| formula | space group | system | functional | remark | result |
|---|---|---|---|---|---|
| ordered ZnSe₀.₃₇₅Te₀.₆₂₅ | P3m1 | - | CAM-B3LYP | - | calculated maximum bandgap in the neighbourhood of the Fermi energy 3.920 eV; calculated HOMO-LUMO energy gap ΔE_HL 3.920 eV |
| Sn1 Y6 Zn5 | Immm | neutral boron in an interstitial position, 24 atoms/cell | LDA | - | density of states N(E) averaged over approximately E_F ± 0.4 eV 0.717 states/eV per atom |
| pilsenite (Bi₄Te₃) | - | platinum atom occupying a bismuth lattice site (6-fold site), 1 of 16 replaced | HSE06 | - | calculated HOMO-LUMO energy gap ΔE_HL 0.000 eV |
| Cu3 Mg2 Zn1 | P6₃/mmc | lithium atom occupying a zinc lattice site, 1 of 6 replaced | HSE06 | - | ΔE_sub 0.4 eV |
| Cu4InGaAl2S8 | Amm2 | - | SevenNet-0 (machine-learned potential) | - | bulk modulus 71 GPa |
| Au1 Ga5 Te8 | P4̄2m | neutral tellurium-site vacancy (next to 3 Ga), 28-atom host supercell, chemical potentials taken from the elemental phases | PBEsol | - | formation energy E_f 1.9 eV |
| orthorhombic copper germanium selenide | - | bismuth atom occupying a selenium lattice site (next to 3 Cu and 1 Ge), 1 of 15 replaced | HSE06 | - | density of states N(E) averaged over approximately E_F ± 0.4 eV 0.142 states/eV per atom |
| Sc2Rh4Cu2B | I4/mmm | Ga substituting for B, 1 in 4 | r2SCAN | - | a-axis length 5.795 angstrom; c 7.527 angstrom; average bond length at the dopant site (6 nearest neighbors) 2.302 angstrom; relative variation of the volume per atom 3.282 % |
| Pt2NiCu3 | C2/m | (100) surface, 11.7 Å film | PBEsol | - | γ_surf 2.2 J m-2 |
| Co1 Mn1 Si2 | C2/m | - | HSE06 | - | mean atomic volume 10 A^3/atom |
| Al1 C2 Hf1 | P4/mmm | (110) surface, thickness t = 13.5 Å | LDA | doubtful: it includes the strain energy of another functional's geometry | γ_surf 1.6 J m-2 |
| ordered Cs₀.₂Rb₀.₈I | R3̄m | strontium atom occupying a rubidium lattice site (site 2 of 2), 1 of 12 replaced | PBEsol | doubtful | ΔE_sub 1.1 eV |
| Au5 Pd4 | Immm | (001) surface, thickness t = 11.9 Å | LDA | - | density of states N(E) averaged over approximately E_F ± 0.2 eV 0.713 states/eV per atom |
| Fe2 Ru2 V3 | R3̄m | (0001) surface, thickness t = 11.8 Å | r2SCAN | doubtful | density of states N(E) averaged over approximately E_F ± 0.2 eV 0.632 states/eV per atom; degree of spin polarisation around E_F -4.46 %; max. atomic spin moment m_s 2.870 μ_B |
| Ge1 Li2 Pb1 Se4 | I4̄2m | (100) surface, thickness t = 10.3 Å | HSE06 | - | calculated band-gap energy 2.3 eV |
| Hf1 Mg3 Ni4 | P4/mmm | (110) surface, thickness t = 4.3 Å | r2SCAN | - | density of states N(E) averaged over approximately E_F ± 0.2 eV 0.580 states/eV per atom |
| As1 Bi1 Ru1 | P2₁/c | (010) surface, thickness t = 12.9 Å | PBEsol | - | calculated band-gap energy 0.0 eV |
| O3-sodium cobalt oxide | R3̄m | (112̄0) surface, thickness t = 8.7 Å | r2SCAN | doubtful: the run may have ended in a false, metastable or unconverged electronic or spin state | γ_surf 1.9 J m-2 |
| Fe1 Ni1 Pt2 | I4̄m2 | (100) surface, thickness t = 7.4 Å | LDA | doubtful: it includes the strain energy of another functional's geometry | γ_surf 2.5 J m-2 |
| Ba3Ti2SnO9 | Cmm2 | neutral O vacancy (next to 2 Ti), 30-atom cell | SCAN0 | doubtful: the moment doesn't fit the electron count, so bands are partly filled on this k-mesh | calculated maximum bandgap in the neighbourhood of the Fermi energy 2.967 eV; calculated HOMO-LUMO energy gap ΔE_HL 0.000 eV; net μ_spin per cell 1.25 μ_B; max. atomic spin moment m_s 0.185 μ_B |
| N3 Nb2 V1 | R32 | neutral antisite niobium on the vanadium sublattice, 24 atoms/cell | r2SCAN | - | mean outward NN displacement Δr around the defect 0.030 angstrom; largest displacement of a host atom 0.031 angstrom |
| Se4 Te1 V1 | C2/m | - | LDA | - | total magnetic moment per atom 0.2 Bohr magnetons per atom |
| L12 Ni3Sn | Pm-3m | Cr substituting for Sn, 1 in 8 | r2SCAN | - | density of states N(E) averaged over approximately E_F ± 0.4 eV 0.855 states/eV per atom; max. atomic spin moment m_s 2.564 μ_B |
| Cu1 In4 Ir1 | Fmmm | neutral iridium-site vacancy, 24 atoms/cell | r2SCAN | - | density of states N(E) averaged over approximately E_F ± 0.4 eV 0.458 states/eV per atom |